compound  space group  system  method  remark  result
γ-InSe  R3m  sulfur incorporated on the selenium sublattice, on the 3a site with 3 In neighbours at a mean 2.65 Å  r2SCAN+rVV10  -  Bader charge on S for defect charge state q = 0 -0.92 e
4H-SiC  -  vacant silicon site, 4H polytype, charge -3, spin 1/2, on the quasi-cubic site of Si, about Cs symmetry, nucleus: C with 4 Si at 1.88 to 1.91 Å, 2.91 Å from the atom with the most spin, mean of 2 alike  r2SCAN on HSE06 geometries  in a test radical the isotropic part was over 25% off the all-electron value  isotropic ¹³C hyperfine coupling constant 18.4 MHz; dipolar part of the ¹³C hyperfine interaction, (A∥ − A_iso)/2 4.63 MHz